Q: What does PBEsol give for CuBiS2 (space group Amm2)?
A: The formation energy is -0.2 eV per atom.
Experimentally, CuBiS2 (Pnma) has a formation enthalpy of -138.2 kJ/mol (298 K, EMF).

Task: estimate the LDA result for Ta₂W₂Se₇Te (space group Pm) (remark: doubtful: it includes the strain energy of another functional's geometry).
Answer: formation energy -0.6 eV per atom

Q: What does PBE give for In₂SrBaO₅ (space group Cc)?
A: The formation energy is -2.1 eV per atom.

Task: estimate the SCAN result for WReS3Te (space group P3m1) (remark: doubtful: it includes the strain energy of another functional's geometry).
Answer: formation energy -0.3 eV per atom

Q: What does PET-OMat-S (machine-learned potential) give for Cd₃Ni (space group Pm-3m)?
A: The formation energy is 0.1 eV per atom.

Q: What does PBE give for Pb₂MnTaSi₂ (space group C2/m) (remark: doubtful: it includes the strain energy of another functional's geometry)?
A: The formation energy is 0.4 eV per atom.

Task: estimate the r2SCAN result for Ta₂Si₄C₅Ge (space group P3m1) (remark: doubtful: it includes the strain energy of another functional's geometry).
Answer: formation energy -0.1 eV per atom

Task: estimate the PET-OMat-S (machine-learned potential) result for CoPtSi4 (space group R-3m).
Answer: formation energy -0.4 eV per atom